First-principles data

GGA-PBEsol run on YScInN3 (space group #107), (110)-oriented surface, 7.1 Å thin film finished: conduction band minimum below the vacuum level = 3.1 eV
LAK run on Sn2Pt2S4Te3Se, 2D sheet (remark: doubtful) finished: conduction band minimum below the vacuum level = 4.6 eV
rev-vdW-DF2 run on WSeTe (space group #44), 2D sheet, 1L finished: conduction band minimum below the vacuum level = 3.8 eV
PBE+D3(BJ) run on Bi3SbTe6 (space group #8), 2D sheet, 1L finished: conduction band minimum below the vacuum level = 4.3 eV
r²SCAN+D3(BJ) run on lithium antimonate (LiSbO3) (space group #148), (11-20)-oriented surface, 5.2 Å thin film finished: conduction band minimum below the vacuum level = 4.7 eV
GGA-PBEsol run on LiSbF2Br2 (space group #31), (100)-oriented surface, 3.9 Å thin film finished: conduction band minimum below the vacuum level = 3.8 eV
HSE run on chalcopyrite copper aluminum disulfide, (110)-oriented surface, 9.4 Å thin film finished: conduction band minimum below the vacuum level = 3.9 eV
r²SCAN run on silver indium selenide (AgInSe2) (space group #129), (100)-oriented surface, 7.9 Å thin film finished: conduction band minimum below the vacuum level = 4.7 eV
r²SCAN run on zinc-blende CdTe (space group F-43m), (110) surface, 11.7 Å film finished: conduction band minimum below the vacuum level = 3.9 eV [measured: CdTe (cubic, F-43m): electron affinity = 4.28 eV]
optB86b-vdW run on BiSbTe3 (space group #11), 2D sheet, 2L finished: conduction band minimum below the vacuum level = 4.5 eV
GGA-PBE run on ordered InTe0.5S0.5 (space group #31), (100)-oriented surface, 8.5 Å thin film finished: conduction band minimum below the vacuum level = 4.1 eV
RPBE+D3 run on MgCdSTe (space group #160), (11-20)-oriented surface, 6.5 Å thin film finished: conduction band minimum below the vacuum level = 3.6 eV
GGA-PBEsol run on TaVO5 (space group #11), (001)-oriented surface, 12.4 Å thin film finished: conduction band minimum below the vacuum level = 5.4 eV
LDA run on InGaNSb (space group #156), (11-20)-oriented surface, 7.8 Å thin film finished: conduction band minimum below the vacuum level = 4.4 eV
LDA run on GeBiSbTe4 (space group #160), 2D sheet, 1L (remark: doubtful) finished: conduction band minimum below the vacuum level = 4.3 eV
rev-vdW-DF2 run on HfSnS4 (space group #74), (110)-oriented surface, 5.1 Å thin film finished: conduction band minimum below the vacuum level = 5.1 eV